| Formula | Space group | Theory | Remark | Highest zone-center phonon [cm⁻¹] |
|---|---|---|---|---|
| CoPt | I41/amd, tetragonal | SevenNet-l3i5 (machine-learned potential) | without LO-TO splitting | 175 |
| LaRuIrP2 | P4/nmm, tetragonal | PBEsol | without LO-TO splitting | 387 |
| Fe4Co3 | I4/mmm | EAM (force field) | without LO-TO splitting | 285 |
| Ru2Ir2Co | R3m | PBEsol | without LO-TO splitting | 266 |
| Sr4ZnIn3 | P4/mmm, tetragonal | PBEsol | without LO-TO splitting | 117 |
| Mg2IrAl3 | P63/mmc, hexagonal | PBEsol | without LO-TO splitting | 493 |
| Ti2CoGa3 | P63/mmc, hexagonal | PET-OMat-S (machine-learned potential) | without LO-TO splitting | 347 |
| Sc3Ru2PdIn3 | P-62m, hexagonal | PBEsol | without LO-TO splitting | 236 |
| ScGeTe | P4/nmm, tetragonal | PET-OMat-S (machine-learned potential) | without LO-TO splitting | 216 |
| barium thioaluminate (BaAl2S4) | I422, tetragonal | MACE-MPA-0 (machine-learned potential) | without LO-TO splitting | 490 |
| Zr2Rh2In | P4/mbm, tetragonal | PET-OMat-S (machine-learned potential) | without LO-TO splitting | 214 |
| TaV2Co5 | I4/mmm, tetragonal | MACE-MPA-0 (machine-learned potential) | without LO-TO splitting | 256 |